Within r2SCAN meta-GGA, Ge2HfSiO8 (Pmmm) (on the lattice of Ge2TiSiO8) is found to have an elastic Debye temperature θ$_{D}$ of 657.4 K.
Within optB88-vdW, Sc$_{2}$Al (P6$_{3}$/mmc) ((10$\bar{1}$0) plane strained biaxially by +1%) is found to have a density of states N(E) averaged over approximately E$_{F}$ ± 0.2 eV of 1.382 states/eV per atom.
Within OFR2, CdSe$_{2}$ (Fm$\bar{3}$m) is found to have a density of states N(E) averaged over approximately E$_{F}$ ± 0.2 eV of 0.733 states/eV per atom and an average band velocity magnitude at E$_{F}$ of 7.191 10⁵ m/s.
Within HSE06 hybrid DFT, La$_{3}$Co$_{2}$O$_{7}$ (I4/mmm) (remark: doubtful) is found to have a calculated energy band gap of 0.83 eV.
Within PET-MAD-S 1.6 (machine-learned potential), Ag$_{9}$Pt (Pmmm) (remark: without LO-TO splitting) is found to have a highest phonon wavenumber at q = 0 (without LO–TO splitting) of 162 cm⁻¹.
Ag$_{2}$MnSiS$_{4}$ (I$\bar{4}$2m) (collinear up-up-down state) was studied in B3LYP, where its calculated energy band gap equals 2.79 eV.
Within PET-OMat-S+D3(BJ) (machine-learned potential), Hf2Sn3S4Se6 (P3m1) (remark: without LO-TO splitting) is found to have a highest phonon wavenumber at q = 0 (without LO–TO splitting) of 329 cm⁻¹.
Within r²SCAN+D3(BJ), HfSnPtTe$_{6}$ (P3m1) (at a pressure of 3 GPa) is found to have a unit-cell edge length a of 3.999 Å, a unit cell dimension c of 17.76 Å, a ρ$_{calc}$ of 8.490 g/cm3, a mean nearest-neighbor separation of 2.815 Å, a shortest Pt nearest-neighbour distance of 2.670 Å and a longest Pt bond length in the first coordination shell of 2.677 Å.
Within r2SCAN meta-GGA, YTaN2O (P3221) is found to have a lowest ω$_{opt}$(Γ) (< 0 if imaginary) of -192.4 cm⁻¹.
Within SevenNet-l3i5+D3(BJ) (machine-learned potential), Nb$_{3}$TeCl$_{7}$ (P3m1) is found to have a mean atomic volume of 24.1 A^3/atom.
Within PBEsol+D3(BJ), C$_{14}$H$_{8}$S$_{2}$ (P2$_{1}$/c) (remark: doubtful: it includes the strain energy of another functional's geometry) is found to have a formation energy from the elements of 0.04 eV atom⁻¹.
Within HSE03, CrRuPd6 (P4/mmm) (remark: doubtful) is found to have a mean atomic volume of 15.0 A^3/atom.
MgAt2 (P-3m1) was studied in r²SCAN+D3(BJ), where its calculated energy band gap equals 3.02 eV.
Within HSE12s, URe$_{2}$ (Cmcm) is found to have a density of states N(E) averaged over approximately E$_{F}$ ± 0.4 eV of 0.847 states/eV per atom.
MnFe$_{3}$PtNi (Pmm2) was studied in PBEsol+DMFT, where its max. long-lived d moment (PM state) equals 2.044 Bohr magnetons and its highest instantaneous on-site magnetic moment of the d electrons equals 2.626 Bohr magnetons.
Within OFR2, Sc$_{2}$Mn$_{2}$CSi$_{2}$ (C2/m) (spin polarisation off) is found to have a density of states N(E) averaged over approximately E$_{F}$ ± 0.2 eV of 0.801 states/eV per atom.
Within HSE06 hybrid DFT, LiScSn$_{2}$O$_{6}$ (R3) (remark: doubtful) is found to have a hole effective mass (harmonic mean over directions) of 4.395 mₑ.
Within M06-2X, K$_{5}$PdAgO$_{2}$ (P4/mmm) (uniaxial [001] strain of +2%, laterally clamped) (remark: doubtful) is found to have a calculated energy band gap of 2.93 eV.
Cd2Be3O5 (I-4m2) was studied in MS0, where its m$_{e}$* equals 0.33 mₑ.
Within EAM (force field), Co$_{7}$Ag (P$\bar{6}$m2) is found to have an elastic tensor component C$_{44}$ of 57.35 GPa, a ν$_{VRH}$ of 0.355, a polycrystalline longitudinal sound velocity of 5.205 km s⁻¹, a S-wave velocity of the polycrystalline material of 2.469 km s⁻¹ and an elastic Debye temperature θ$_{D}$ of 361.4 K.
Within r2SCAN meta-GGA, W2RuPd2Si4 (P3m1) is found to have an elastic tensor component C$_{33}$ of 245.3 GPa, an elastic tensor component C$_{44}$ of 51.35 GPa, a ν$_{VRH}$ of 0.366, a polycrystalline longitudinal sound velocity of 5.176 km s⁻¹, a S-wave velocity of the polycrystalline material of 2.380 km s⁻¹ and an elastic Debye temperature θ$_{D}$ of 314.2 K.
NaSrHfNbO$_{6}$ (P4$_{2}$/mmc) was studied in MACE-MPA-0 (machine-learned potential), where its E − E(F$\bar{4}$3m ordering) equals 6.350 meV atom⁻¹.
Within DFT (PBEsol), Pb$_{6}$CdTe$_{7}$ (I4/mmm) is found to have a calculated min. direct gap of 0.730 eV.
Within DFT (PBEsol), La$_{3}$Pd$_{2}$O$_{7}$ (I4/mmm) is found to have a mean atomic volume of 13.5 A^3/atom.